DFT results

| formula | symmetry | system | functional | remark | result |
|---|---|---|---|---|---|
| Bi3Sb3S4Te5 | P1 | - | HSE06+D3 | - | volume per atom 30 Å3/atom |
| BaAuGe | P213 | platinum replacing gold (Pt_Au), 25% Pt | r2SCAN meta-GGA | - | DOS near E_F (about ±0.4 eV) 0.444 states/eV per atom |
| Y4SnC2Bi | P-6m2 | neutral carbon vacancy defect (Vac_C), 32-atom cell, from the pure elements | PET-OMAD-S (machine-learned potential) | - | defect formation energy 1.2 eV |
| Sr2Pd3ZnAl2Ga2 | I212121 | - | r2SCAN meta-GGA | - | volume per atom 20 Å3/atom |
| Ca6SeTe5 | C2/m | (010) surface plane, 19.8 Å film | DFT (PBEsol) | - | IP 4.4 eV |
| FePbO3 | R-3 | 2D sheet, 1 layer | rev-vdW-DF2 | doubtful | work function Φ 3.6 eV |
| ScMnRuSi2 | I-4m2 | (100) surface, 5.8 Å film | HSE06 hybrid DFT | - | net magnetization 0.7 μB per atom |
| ZrSnO4 | I-4m2 | (100) surface plane, 7.9 Å film | HSE06 hybrid DFT | - | average nearest-neighbour interatomic distance 1.989 angstrom; slab thickness d between the centres of the outermost atoms 6.386 angstrom; min. internuclear distance 1.917 angstrom |
| LaIrIn4 | Pmma | neutral lanthanum vacancy defect (Vac_La), 24-atom cell, from the pure elements | DFT (PBEsol) | - | defect formation energy 2.7 eV |
| Na2Fe2OSe2 | I4/mmm | neutral sodium vacancy defect (Vac_Na), 35-atom cell | DFT (PBEsol) | - | greatest distance moved by any host atom 0.129 angstrom |
| Y4SeS2 | R-3m | (10-11) surface, 10.0 Å film | PET-OMat-S (machine-learned potential) | - | surface formation energy 0.9 J/m^2 |
| Rb2HfClBr5 | I4mm | neutral rubidium vacancy defect (Vac_Rb), 36-atom cell, from the pure elements | optB86b-vdW | doubtful: it includes the strain energy of another functional's geometry | defect formation energy 5.0 eV |